tetragonal In₂ScAlO₆ [P4/mmm], on the lattice of Bi2ScAlO6 | PBE | density of states within about 0.2 eV of the Fermi level: 0.417 states/eV per atom
rhombohedral Hf₂Ti₂MoN₅ [R3m] | LDA | density of states within about 0.2 eV of the Fermi level: 0.398 states/eV per atom
cubic Cs₂PtAuO₆ [Fm-3m], at 15 GPa | r2SCAN | density of states within about 0.2 eV of the Fermi level: 0.966 states/eV per atom
BaCaCr2O6 [P4/mmm], spins ferromagnetic | PBEsol+U | density of states within about 0.2 eV of the Fermi level: 0.500 states/eV per atom | spin polarisation near the Fermi level: 99.88 % | largest spin moment on one atom: 2.158 μB